First-principles data

SCAN run on magnesium mercury zinc telluride MgHg₂ZnTe₄ (Pmm2) finished: hole mass (harmonic mean over directions) = 0.103 m_e
LDA run on LiGa₂PSe₂ (I-4m2) finished: hole mass (harmonic mean over directions) = 0.359 m_e